When CaMgPtGa (C2/m, No. 12) is calculated with r2SCAN, the ΔEf is -0.77 eV per atom.
When RbLaMgBr6 (P-31c, No. 163) is calculated with r2SCAN+rVV10, the principal EFG component Vzz at the Rb site is -0.49 ×10²¹ V/m², the quadrupole asymmetry parameter for rubidium is 0.00, the Rb quadrupolar coupling constant CQ (absolute value) is 1.59 MHz, the highest-frequency Rb NQR line is 0.795 MHz, the principal EFG component Vzz at the La site is 3.30 ×10²¹ V/m² and the quadrupole asymmetry parameter for lanthanum is 0.00.
When Na3USn2S6 (C2/m) is calculated with r2SCAN, the average Bader volume of Na is 9.7 Å^3, the average Bader volume of U is 18.6 Å^3, the average Bader volume of Sn is 22.1 Å^3 and the average Bader volume of S is 31.9 Å^3.
We ran r2SCAN on EuDyCuS3 (Pnma, No. 62) and found that its max. spin moment in a sphere (excl. Dy-4f moments) is 6.83 Bohr magnetons and its energy of the lowest competing magnetic order relative to the lowest altermagnetic order is -0.4 meV per magnetic atom.
We ran r2SCAN on BeSe (beryllium selenide) (P4_2/mnm, No. 136) and found that its principal EFG component Vzz at the Be site is -0.07 ×10²¹ V/m², its quadrupole asymmetry parameter for beryllium is 0.76, its Be quadrupolar coupling constant CQ (absolute value) is 0.089 MHz, its highest-frequency Be NQR line is 0.049 MHz, its principal EFG component Vzz at the Se site is -4.23 ×10²¹ V/m² and its quadrupole asymmetry parameter for selenium is 0.65.
When Mg6AlBi (Amm2, No. 38) is calculated with r2SCAN, the number of electrons in occupied 3p states per Al atom is 3.2, the DOS-weighted average of E − EF over occupied Al 3p states is -2.68 eV, the number of electrons in occupied 6s states per Bi atom is 1.9, the DOS-weighted average of E − EF over occupied Bi 6s states is -11.45 eV, the number of electrons in occupied 6p states per Bi atom is 4.4 and the DOS-weighted average of E − EF over occupied Bi 6p states is -3.48 eV.
When SrSn2S3 (P2_1/c, No. 14) is calculated with r2SCAN+rVV10 shifted to the HSE06 gap, the static refractive index n(0) is 3.08, the ε∞ is 9.48, the refractive index at a wavelength of 589 nm is 3.93, the long-wavelength birefringence is 0.271, the refractive-index anisotropy at 589 nm is 0.422 and the energy at which direct absorption first reaches 1 per micrometre is 1.69 eV.
When C6H6CdN4 (P-1, No. 2) is calculated with r2SCAN+rVV10, the average Bader volume of Cd is 17.2 Å^3, the average Bader volume of C is 12.0 Å^3, the average Bader volume of N is 17.3 Å^3 and the average Bader volume of H is 6.8 Å^3.